{"formula": "free-standing β-Ga2O3 (100) slab (C2/m phase) with 6 cation layers", "case": "Miller indices referred to a 12.2 × 3.0 × 5.8 Å cell, under +2% biaxial strain, clean surfaces", "xc": "one-shot HSE06 on r2SCAN+rVV10 orbitals and geometries", "remark": "not checked against measurements; the k-mesh can miss a band edge", "ionisation energy (mean of both faces) [eV]": 8.11, "electron affinity χ (two-surface average) [eV]": 4.24, "computed energy band gap (counting any surface states) [eV]": 3.88}
{"formula": "a free-standing (001) film of 6 cation layers cut from polar orthorhombic (Pca21) ZrO2", "case": "polar axis c, with 4 H2O taken up on each face and 1 × (H⁺ taken off on the positive face and H⁺ added on the negative face) per 27 Å² cell", "xc": "one-shot HSE06 on r2SCAN+rVV10 orbitals and geometries", "remark": "not checked against measurements; some molecules are loosely bound and turn easily; sensitive to the arrangement of H; the k-mesh can miss a band edge", "ionisation energy EI on the P+ side [eV]": 7.33, "E_vac − E_VBM at the negative polar surface [eV]": 7.56, "P+ surface electron affinity [eV]": 1.68, "EA (negative polar face) [eV]": 1.90, "computed energy band gap (counting any surface states) [eV]": 5.66}
{"formula": "vacuum-separated Hf0.5Zr0.5O2 (101) slab containing 8 cation planes and constructed from the non-centrosymmetric orthorhombic structure (space group Pca2_1)", "case": "polar c axis, layer-by-layer Hf/Zr ordering, coverage of 3 H2O on each face with 1 H⁺ relocated from the positive to the negative face, both per 37 Å²", "xc": "one-shot HSE06 on r2SCAN+rVV10 orbitals and geometries", "remark": "not checked against measurements; some molecules are loosely bound and turn easily; sensitive to the arrangement of H; the k-mesh can miss a band edge", "ionisation energy EI on the P+ side [eV]": 6.30, "E_vac − E_VBM at the negative polar surface [eV]": 6.71, "P+ surface electron affinity [eV]": 0.87, "EA (negative polar face) [eV]": 1.29, "computed energy band gap (counting any surface states) [eV]": 5.42}
{"formula": "a free-standing (110) film of 10 cation layers cut from rock salt (Fm-3m) GaN", "case": "bare", "xc": "one-shot HSE06 on r2SCAN+rVV10 orbitals and geometries", "remark": "this method missed its lab check; it may have no barrier to the lower form; only metastable; the k-mesh can miss a band edge", "IE from the bulk valence band edge (two-face mean) [eV]": 5.75}
{"formula": "Pbcn HfO2 (100) slab in vacuum (6 cation layers)", "case": "pristine surface, indexed using lattice parameters 4.9, 5.7 and 5.2 Å", "xc": "HSE06 on r2SCAN+rVV10 geometries", "remark": "not checked against measurements; the k-mesh can miss a band edge", "ionisation energy (mean of both faces) [eV]": 8.45, "electron affinity χ (two-surface average) [eV]": 2.91, "computed energy band gap (counting any surface states) [eV]": 5.54}
{"formula": "a free-standing (001) film of 6 cation layers cut from anatase (I41/amd) TiO2", "case": "2×2 cell, with 3 HF taken up on each face per 57 Å² cell", "xc": "one-shot HSE06 on r2SCAN+rVV10 orbitals and geometries", "remark": "not checked against measurements; sensitive to the arrangement of H; the k-mesh can miss a band edge", "ionisation energy (mean of both faces) [eV]": 8.50}
{"formula": "freestanding (100)-oriented film of θ-phase Al2O3 (C2/m, 6 cation layers thick)", "case": "hkl for a 11.8 × 2.9 × 5.6 Å cell, 2×1 in-plane cell, +2 NH3 per face per 33 Å²", "xc": "one-shot HSE06 on r2SCAN+rVV10 orbitals and geometries", "remark": "this method missed its lab check; some molecules are loosely bound and turn easily; sensitive to the arrangement of H; the k-mesh can miss a band edge", "IE from the bulk valence band edge (two-face mean) [eV]": 5.81}
{"formula": "unsupported (11-20) nanosheet of 12 cation layers taken from the wurtzite polymorph of AlN (P6_3mc)", "case": "no adsorbates", "xc": "r2SCAN+rVV10", "remark": "not checked against measurements; the k-mesh can miss a band edge", "ionisation energy (mean of both faces) [eV]": 6.11, "electron affinity χ (two-surface average) [eV]": 2.36, "computed energy band gap (counting any surface states) [eV]": 3.75}
{"formula": "freestanding ZnO thin film with (100) surfaces and 5 cation layers derived from the Fm-3m rocksalt structure", "case": "no adsorbates", "xc": "HSE06 on r2SCAN+rVV10 geometries", "remark": "not checked against measurements; the k-mesh can miss a band edge", "ionisation energy (mean of both faces) [eV]": 5.84, "electron affinity χ (two-surface average) [eV]": 3.38, "computed energy band gap (counting any surface states) [eV]": 2.46}
{"formula": "unsupported (101) nanosheet comprising 6 cationic layers of t-HfO2 (P42/nmc)", "case": "indexed on a 3.6 × 3.6 × 5.2 Å cell, 1×2 cell, bare, doped with 2 Al for Hf and 1 O vacancy per 89 Å² cell, dopants in the second cation layer", "xc": "one-shot HSE06 on r2SCAN+rVV10 orbitals and geometries", "remark": "not checked against measurements; the doped film is only metastable; the k-mesh can miss a band edge", "ionization potential (IP) at the face nearest the dopants [eV]": 7.20, "IE (face away from the dopants) [eV]": 8.00, "electron affinity χ on the dopant side [eV]": 1.57, "χ (surface far from the dopants) [eV]": 2.37, "computed energy band gap (counting any surface states) [eV]": 5.64}